First-principles data

At the r²SCAN level, an In atom (bonded to 6 O; 3.61 Å from the defect) at interstitial H (charge -1; as H on metal; nearest metals In at 1.8 Å, Ga at 1.8 Å, In at 3.1 Å, Ga at 3.1 Å and In at 3.4 Å) in amorphous In-Ga-Zn oxide (In:Ga:Zn = 3:1:1) (remark: such values missed their lab check, which had only other elements; a learned potential made the glass; usually not the lowest form at this charge) shows a ¹¹⁵In quadrupolar coupling constant C_Q of -145 MHz and an electric field gradient asymmetry parameter of 0.34. At the r²SCAN level, an In atom (bonded to 5 O; 2.57 Å from the defect) at interstitial H (charge +1; as a hydroxyl; nearest metals In at 2.6 Å, In at 2.7 Å, In at 2.8 Å, Ga at 2.8 Å and Zn at 2.9 Å) in InGaZnO4 (amorphous, quench rate = 270 K/ps) (remark: such values missed their lab check, which had only other elements; a learned potential made the glass; includes a lasting rearrangement of the glass) shows a ¹¹⁵In quadrupolar coupling constant C_Q of -163 MHz and an electric field gradient asymmetry parameter of 0.78. According to HSE06 on r²SCAN geometries, an In atom (bonded to 6 O; 3.51 Å from the defect) at interstitial H (charge -1; as a hydroxyl; nearest metals Zn at 2.0 Å, In at 2.4 Å, In at 2.7 Å, In at 2.7 Å and In at 3.0 Å) in indium zinc oxide (amorphous, 1 In per 1 Zn) (remark: such values missed their lab check, which had only other elements; a learned potential made the glass; metals trap two of the electrons, and in HSE06 such forms are almost never as stable as charge +1) has a ¹¹⁵In quadrupolar coupling constant C_Q of 196 MHz. According to LAK on r²SCAN geometries, an In atom (bonded to 6 O; 2.64 Å from the defect) at interstitial H (charge +1; as a hydroxyl; nearest metals Ga at 2.4 Å, In at 2.6 Å, In at 2.9 Å, In at 3.1 Å and In at 3.3 Å) in amorphous In-Ga-Zn oxide (In:Ga:Zn = 10:1:1) (remark: such values missed their lab check, which had only other elements; a learned potential made the glass; includes a lasting rearrangement of the glass) has a ¹¹⁵In quadrupolar coupling constant C_Q of -245 MHz. According to LAK on r²SCAN geometries, an In atom (bonded to 5 O at 2.06 to 2.26 Å) in amorphous indium gallium zinc oxide with an atomic ratio of In:Ga:Zn = 2:2:1 (no defects, quench #3) (remark: such values missed their lab check, which had only other elements; a learned potential made the glass) has a ¹¹⁵In quadrupolar coupling constant C_Q of 277 MHz. According to LAK on r²SCAN geometries, an In atom (bonded to 5 O; 3.13 Å from the defect) at interstitial H (charge -1; as a hydroxyl; nearest metals In at 2.6 Å, In at 2.7 Å, In at 2.8 Å, In at 2.9 Å and In at 3.1 Å) in indium gallium oxide (amorphous, 3 In per 1 Ga) (remark: such values missed their lab check, which had only other elements; a learned potential made the glass; it may ionize in a larger cell; metals trap two of the electrons, and in HSE06 such forms are almost never as stable as charge +1) has a ¹¹⁵In quadrupolar coupling constant C_Q of 71 MHz. At the r²SCAN level, an In atom (bonded to 5 O; to 6 O without the defect; 3.22 Å from the defect) at interstitial H (charge -1; as a hydroxyl; nearest metals In at 2.7 Å, In at 2.9 Å, In at 2.9 Å, In at 3.0 Å and In at 3.2 Å) in In2O3 in the amorphous phase (remark: such values missed their lab check, which had only other elements; a learned potential made the glass; the structure isn't a minimum in HSE06; it may ionize in a larger cell; metals trap two of the electrons, and in HSE06 such forms are almost never as stable as charge +1; includes a lasting rearrangement of the glass; the sign means little, as η is near 1) shows a ¹¹⁵In quadrupolar coupling constant C_Q of -212 MHz and an electric field gradient asymmetry parameter of 0.96. At the LAK on r²SCAN geometries level, an In atom (bonded to 5 O at 2.11 to 2.19 Å) in amorphous In-Ga-Zn oxide (In:Ga:Zn = 4:2:3) (defect-free, quenched sample 5) (remark: such values missed their lab check, which had only other elements; a learned potential made the glass) shows a ¹¹⁵In quadrupolar coupling constant C_Q of 192 MHz. At the HSE06 on r²SCAN geometries level, an In atom (bonded to 5 O; 2.96 Å from the defect) at an O vacancy holding one H (charge -1; as H on metal; the missing O was bonded to 2 Ga and 1 Zn; nearest metals In at 1.8 Å, Zn at 2.1 Å, Ga at 2.7 Å, In at 3.0 Å and Ga at 3.1 Å) in amorphous indium gallium zinc oxide with an atomic ratio of In:Ga:Zn = 1:1:2 (remark: such values missed their lab check, which had only other elements; a learned potential made the glass; it may ionize in a larger cell; metals trap two of the electrons, and in HSE06 such forms are almost never as stable as charge +1; the sign means little, as η is near 1) shows a ¹¹⁵In quadrupolar coupling constant C_Q of -247 MHz. At the r²SCAN with semicore states level, an In atom (bonded to 6 O at 2.16 to 2.29 Å) in amorphous indium gallium zinc oxide with an atomic ratio of In:Ga:Zn = 2:1:1 (no defects, quench #2) (remark: such values missed their lab check, which had only other elements; a learned potential made the glass) shows a ¹¹⁵In quadrupolar coupling constant C_Q of 150 MHz. At the r²SCAN level, an In atom (bonded to 6 O; 3.71 Å from the defect) at interstitial H (charge -1; as a hydroxyl; nearest metals Ga at 2.3 Å, In at 2.7 Å, In at 2.7 Å, Zn at 3.1 Å and In at 3.2 Å) in amorphous indium gallium zinc oxide with an atomic ratio of In:Ga:Zn = 3:1:2 (remark: such values missed their lab check, which had only other elements; a learned potential made the glass; metals trap two of the electrons, and in HSE06 such forms are almost never as stable as charge +1; includes a lasting rearrangement of the glass) shows a ¹¹⁵In quadrupolar coupling constant C_Q of -76 MHz and an electric field gradient asymmetry parameter of 0.71.